Computed values

- the reaction SiH4* → SiH3* + H* on Si-terminated CoSi2(111) precovered with 16.1 Si per nm², 1.12 nm² cell: harmonic transition-state theory on rev-vdW-DF2 (remark: this method missed its lab check on clean surfaces' barriers) base-10 logarithm of the forward reaction rate constant in s⁻¹ at 200 °C 5.5, base-10 logarithm of the forward reaction rate constant in s⁻¹ at 300 °C 6.5, base-10 logarithm of the forward reaction rate constant in s⁻¹ at 400 °C 7.2, log10 of the backward rate constant in site⁻¹ s⁻¹ at 300 °C and unit coverages -0.2, log10 of the reactive sticking coefficient at 300 °C -5.5
- hydroxylated α-Al2O3(0001), with 15.3 bridging OH per nm², surface Al atom (bonded to 5 O; 1.4 Å below the adsorbate-free surface's top heavy atom) beside the adsorbed product of the step O-H* + MoCl5 → O-MoCl4* + HCl, coverage 0.73 per nm²: PBEsol ΔSCF on r2SCAN+rVV10 geometries (remark: its lab check passed, but had no case like this; its calibration, in a metal, may not carry over; the product may have lower forms) Al 2p3/2 core ionization energy (relative to the vacuum level of the surface with no adsorbate, calibrated using one experimental peak) 77.63 eV
- exit-channel complex of the gas-phase GaF₃ + AlH(CH₃)₂ → GaHF₂ + Al(CH₃)₂F ligand exchange, multiplicity: singlet: ωB97M-V//ωB97X-D3(BJ) (remark: not checked against measurements) H_rel (298 K, separated reactants as zero) -323.4 kJ mol⁻¹
- a-Ga-Zn-O (cation ratio Ga:Zn = 5:1), O atom (neighbours Ga at 1.84 Å (which has 4 O), Ga at 1.86 Å (3 O), Zn at 1.94 Å (4 O); 3.36 Å from the defect) at an O vacancy holding one H (charge 0; as H on metal; the missing O was bonded to 3 Ga; nearest metals Ga at 1.7 Å, Ga at 2.2 Å, Ga at 2.3 Å, Zn at 3.2 Å and Ga at 3.5 Å): LAK on r2SCAN geometries (remark: not checked against measurements; a learned potential made the glass; this form is never the stable one in HSE06) one-third of the trace of the ¹⁷O hyperfine tensor -74.0 MHz, ¹⁷O HFC tensor principal value of least magnitude -63.7 MHz, principal ¹⁷O HFCC (middle in magnitude) -63.9 MHz, largest-magnitude ¹⁷O A-tensor principal component -94.3 MHz